{"formula": "YAgTeS", "sg": "R-3m", "case": "(0001) surface, ending in S over Y, from the bulk band edges", "xc": "HSE06", "ionization energy [eV]": 5.91}
{"formula": "vanadium iron aluminum silicide (VFe4AlSi2)", "sg": "No. 166", "case": "(11-20) face, terminated by VFe4AlSi2 over VFe4AlSi2, from the bulk band edges", "xc": "HSE06", "ionization energy [eV]": 4.80}
{"formula": "rubidium magnesium chloride (RbMgCl3)", "sg": "No. 194", "case": "(10-11) face, terminated by RbCl2 (out of RbCl3) over RbCl, from the bulk band edges", "xc": "r2SCAN+rVV10", "ionization energy [eV]": 6.87}
{"formula": "indium selenide (In2Se5)", "sg": "No. 12", "case": "(11-2) face, terminated by Se over In, from the bulk band edges", "xc": "r2SCAN+rVV10", "ionization energy [eV]": 5.51}
{"formula": "LiNO3·3H2O(110) slab", "sg": "No. 63", "case": "terminated by H over OH, from the bulk band edges", "xc": "r2SCAN+rVV10", "ionization energy [eV]": 6.67}
{"formula": "Ba2NH(10-14) slab", "sg": "No. 166", "case": "terminated by Ba over NH, from the bulk band edges", "xc": "r2SCAN", "ionization energy [eV]": 2.34}
{"formula": "copper indium aluminum selenide (Cu4In3AlSe8)", "sg": "No. 1", "case": "(001) face, terminated by Se over In and Se, from the bulk band edges", "xc": "r2SCAN", "ionization energy [eV]": 5.20}
{"formula": "CuGaSeS(110) slab", "sg": "No. 24", "case": "terminated by CuGaS2 over CuGaSe2, from the bulk band edges", "xc": "HSE06", "ionization energy [eV]": 5.85}
{"formula": "tetragonal CsAuI3 perovskite(101) slab", "case": "terminated by a half layer of Cs over 2 I, from the bulk band edges", "xc": "r2SCAN+rVV10", "ionization energy [eV]": 5.81}
{"formula": "Ba6TeSe2S3", "sg": "C2/m", "case": "(100) surface, ending in Ba over BaSeS, from the bulk band edges", "xc": "r2SCAN+rVV10", "ionization energy [eV]": 4.16}
{"formula": "cadmium zinc selenide (CdZnSe2)", "sg": "No. 8", "case": "(11-3) face, terminated by CdZnSe2 over CdZnSe2, from the bulk band edges", "xc": "HSE06", "ionization energy [eV]": 6.24}
{"formula": "α-cristobalite GeO2", "sg": "P41212", "case": "(001) surface, ending in O over Ge, from the bulk band edges", "xc": "HSE06", "ionization energy [eV]": 11.10}
{"formula": "lanthanum copper oxide (LaCu7O12)", "sg": "No. 204", "case": "(100) face, terminated by a half layer of O over LaCu3O4, from the bulk band edges", "xc": "r2SCAN", "ionization energy [eV]": 5.96}
{"formula": "monoclinic Gd2O3(010) slab", "case": "terminated by Gd2O3 over Gd2O3, from the bulk band edges", "xc": "HSE06", "ionization energy [eV]": 5.46}
{"formula": "dolerophanite (Cu2O(SO4))", "case": "(001) face, terminated by O over S, from the bulk band edges", "xc": "HSE06", "ionization energy [eV]": 9.80}
{"formula": "Ag2CdGeTe2Se2(001) slab", "sg": "No. 5", "case": "terminated by a half layer of Cd over Te, from the bulk band edges", "xc": "HSE06", "ionization energy [eV]": 5.55}
{"formula": "barium nickel nitride (Ba8Ni6N7)", "sg": "No. 15", "case": "(010) face, terminated by 2 Ba over 2 N, from the bulk band edges", "xc": "HSE06", "ionization energy [eV]": 2.69}
{"formula": "CdSiP2 chalcopyrite(110) slab", "case": "terminated by P over CdSi, from the bulk band edges", "xc": "r2SCAN", "ionization energy [eV]": 5.56}
{"formula": "In2AsP(100) slab", "sg": "No. 115", "case": "terminated by InP over InAs, from the bulk band edges", "xc": "HSE06", "ionization energy [eV]": 5.37}
{"formula": "Ba4PtTi2O10", "sg": "Cmce", "case": "(001) surface, ending in half a plane of O over TiO2, from the bulk band edges", "xc": "r2SCAN", "ionization energy [eV]": 5.35}
{"formula": "BeZnSi2P4(001) slab", "sg": "No. 82", "case": "terminated by a half layer of P over ZnSi, from the bulk band edges", "xc": "HSE06", "ionization energy [eV]": 6.23}
{"formula": "In7AlP8", "sg": "F-43m", "case": "(110) surface, ending in P over In4P2, from the bulk band edges", "xc": "HSE06", "ionization energy [eV]": 5.63}
{"formula": "hexagonal SrNiO3(10-10) slab", "case": "terminated by Sr over O, from the bulk band edges", "xc": "r2SCAN+U", "ionization energy [eV]": 4.67}
{"formula": "strontium calcium antimonide (Sr2Ca3Sb4)", "sg": "No. 14", "case": "(010) face, terminated by Sr over Ca, from the bulk band edges", "xc": "r2SCAN+rVV10", "ionization energy [eV]": 2.83}